First-principles data

Compound, Case, Method, C-H distance in the transition state (breaking bond) [Å], Magnitude of the transition state's imaginary frequency (rigid slab) [cm-1], Net Bader charge on the adsorbate in the transition state [e], Zero-point correction to the forward barrier [eV]
reaction Ir(EtCp)(chd)* → Ir(cyclo[CH2CHCHCHCHCH])(EtCp)* + H* on Ir(211) precovered with 1.6 (EtCp) per nm², "1.82 nm² cell, chd: 1,3-cyclohexadiene", rev-vdW-DF2, 1.36, 315, -0.36, -0.14